Calculated properties

When As2P5Cl3 (space group Cm) is calculated with r2SCAN+rVV10, the density of states within about 0.2 eV of the Fermi level is 0.211 states/eV per atom.

We ran DFT-r2SCAN on NbHfCN (space group P4/mmm) (biaxially strained by +1.5% in the (001) plane) and found that its density of states within about 0.2 eV of the Fermi level is 0.339 states/eV per atom and its mean Fermi velocity is 8.343 10⁵ m/s.

We ran DFT-r2SCAN on PdCo2Si6 (space group P-3m1) (-4.5% biaxial strain in the (10-10) plane) and found that its density of states within about 0.2 eV of the Fermi level is 0.218 states/eV per atom.

When CuSmBiO4 (space group I4mm) (+2.4% strain applied along the [100] axis) is calculated with DFT-PBEsol, the density of states within about 0.2 eV of the Fermi level is 0.886 states/eV per atom, the spin polarisation near the Fermi level is 89.03 % and the largest spin moment on one atom is 5.035 μB.

We ran AM05 on HfMoN2 (space group P-6m2) and found that its density of states within about 0.2 eV of the Fermi level is 0.278 states/eV per atom and its mean Fermi velocity is 2.399 10⁵ m/s.

When Sn2Cu3Ag3 (space group Pmm2) is calculated with DFT-PBE, the density of states within about 0.2 eV of the Fermi level is 0.282 states/eV per atom.

We ran RPBE on Cu6Au (space group R-3m) and found that its density of states within about 0.2 eV of the Fermi level is 0.303 states/eV per atom.

We ran DFT-PBE on VTaCSi (space group R3m) (+2% uniaxial strain along [0001]) and found that its density of states within about 0.2 eV of the Fermi level is 0.916 states/eV per atom, its mean Fermi velocity is 3.370 10⁵ m/s, its energy relative to the unstrained cell is 2.690 meV/atom and its uniaxial stress, positive in tension is 3.613 GPa.